First-principles data

formula & symmetry & theory & superconducting temperature at other mu star (0.10) [K] & superconducting temperature at other mu star (0.16) [K] \\
\hline
Sr2MgAu4Al3 & P-4m2 & r²SCAN & 1.9 & 0.82 \\
Sc₅SeS₄ & R3̄m & r²SCAN & 9.9 & 6.1 \\
Sc₄AsTe₃ & Cmmm & PBEsol + SOC & 0.00 & 0.00 \\
Cu2Cd Laves phase & P63/mmc & r²SCAN & 0.00 & 0.00 \\
Ta & P4̄2₁m & r²SCAN & 3.7 & 1.8 \\
CaAu2 & Imma & r²SCAN & 0.00 & 0.00 \\
Ta-Nb-W compound Ta₄NbW & P4/mmm & PBEsol + SOC & 5.2 & 2.6 \\
Ag-Al compound AgAl₂ & P3̄m1 & r²SCAN & 0.12 & 0.00 \\
Y₄PSe₂S & P2/m & r²SCAN & 0.23 & 0.00 \\
α-Np & - & r²SCAN & 1.7 & 0.51 \\
Rh6SnSb & Fm-3m & PBEsol + SOC & 0.86 & 0.13 \\
tantalum arsenide (Ta₅As₄) & I4/m & PBEsol + SOC & 0.12 & 0.00 \\
hafnium germanide (Hf₂Ge) & I4/mcm & r²SCAN & 0.11 & 0.00 \\
calcium nickel phosphide (Ca₂Ni₆P₅) & I4/mmm & r²SCAN & 0.35 & 0.00 \\
Y4GaGe3 & Pmm2 & r²SCAN & 0.11 & 0.00 \\
HfGe & Fm-3m & r²SCAN & 0.00 & 0.00 \\